Relaxed structures from a DFT study of the reaction SiH4* → SiH3* + H* on Si-terminated IrSi(011) (axes b < a < c) precovered with 8.9 Cl per nm²

They can include metastable forms and reference structures, such as a clean host or a free molecule. Learned potentials proposed many of the starting structures, and made any amorphous part.

A slab (Cl14Ir48Si48), relaxed in rev-vdW-DF2 with the first 48 atoms held:
110
Lattice="13.176 0 0 -5.5698 11.9409 0 0 0 25" pbc="T T F"
Si 6.923 2.416 6
Si -0.296 2.818 6
Si 2.237 5.401 6
Si 8.194 5.803 6
Si -2.449 8.386 6
Si 3.507 8.788 6
Si 6.04 11.371 6
Si -1.179 11.774 6
Ir 0.398 0.6 6.788
Ir 4.62 2.107 6.788
Ir 8.888 3.585 6.788
Ir -0.066 5.092 6.788
Ir 4.201 6.571 6.788
Ir 8.423 8.078 6.788
Ir -0.485 9.556 6.788
Ir 3.737 11.063 6.788
Ir 6.696 0.194 7.05
Ir 10.963 1.672 7.05
Ir 2.009 3.179 7.05
Ir 6.277 4.657 7.05
Ir -2.677 6.164 7.05
Ir 1.59 7.643 7.05
Ir 5.812 9.15 7.05
Ir -3.096 10.628 7.05
Si 2.703 0.961 7.837
Si 8.66 1.364 7.837
Si 11.193 3.947 7.837
Si 3.973 4.349 7.837
Si 6.506 6.932 7.837
Si -0.713 7.334 7.837
Si 1.82 9.917 7.837
Si 7.777 10.319 7.837
Si 12.434 0.724 8.916
Si 5.215 1.126 8.916
Si 7.747 3.709 8.916
Si 0.528 4.111 8.916
Si 3.061 6.694 8.916
Si 9.018 7.096 8.916
Si -1.625 9.68 8.916
Si 4.331 10.082 8.916
Ir 10.131 0.415 9.704
Ir 1.222 1.894 9.704
Ir 5.444 3.401 9.704
Ir 9.712 4.879 9.704
Ir 0.758 6.386 9.704
Ir 5.025 7.864 9.704
Ir -3.929 9.371 9.704
Ir 0.339 10.849 9.704
Ir -1.368 2.982 9.882
Ir 2.836 4.494 9.882
Ir 3.326 -0.001 9.987
Ir 7.527 1.527 9.991
Ir 7.112 5.972 9.965
Ir -1.834 7.492 9.981
Ir 2.437 8.965 9.995
Ir 6.645 10.454 9.95
Si 3.501 2.293 10.743
Si 9.531 2.664 10.717
Si -1.18 5.265 10.747
Si -4.525 11.605 10.746
Si 4.808 5.63 10.775
Si 7.325 8.253 10.769
Si 0.159 8.623 10.79
Si 2.618 11.268 10.763
Si 6.058 2.5 11.841
Si 8.627 5.09 11.825
Si 3.946 8.047 11.829
Si -3.264 8.516 11.841
Si -0.724 11.061 11.847
Si 0.132 2.117 11.899
Si 1.403 5.49 11.862
Si 5.217 11.462 11.86
Ir 10.984 1.827 12.454
Ir 2.138 3.29 12.486
Ir 6.784 0.299 12.643
Ir 6.344 4.77 12.576
Ir -2.601 6.275 12.593
Ir 1.662 7.748 12.625
Ir 5.9 9.246 12.568
Ir -0.517 4.328 12.749
Ir -3.023 10.776 12.662
Ir 7.492 11.807 12.72
Ir 8.397 2.85 12.798
Ir 7.981 7.362 12.847
Ir 3.279 10.284 12.782
Ir 4.148 1.388 12.858
Ir 3.749 5.854 12.87
Ir -0.942 8.834 12.858
Si 9.123 0.66 13.628
Si 1.804 1.091 13.623
Si 10.442 3.878 13.638
Si 4.204 3.65 13.729
Si -0.368 6.576 13.669
Si 5.758 6.918 13.704
Si 8.114 9.644 13.655
Si 1.061 9.925 13.703
Cl 5.534 0.666 14.737
Cl 7.161 3.772 14.693
Cl 9.372 6.591 14.719
Cl 2.493 6.782 14.748
Cl 4.665 9.572 14.685
Cl -2.187 9.812 14.758
Cl 9.239 0.631 15.688
Cl 1.493 1.292 15.654
Cl 10.659 3.761 15.686
Cl -0.49 6.567 15.735
Cl 7.918 9.797 15.708
Cl 4.109 3.669 15.791
Cl 5.857 6.812 15.769
Cl 1.17 9.834 15.767
